Cs2AgBiCl6 double perovskite (space group Fm-3m, no. 225); G0W0 with the Bethe-Salpeter equation (from r²SCAN); lowest direct exciton energy (G0W0+BSE): 3.86 eV; computed excitonic binding energy entering the optical bandgap: 0.64 eV
Si7AsH7 (space group P1, no. 1); G0W0 with the Wannier-Mott model (from r²SCAN); lowest direct exciton energy (G0W0+BSE): 3.13 eV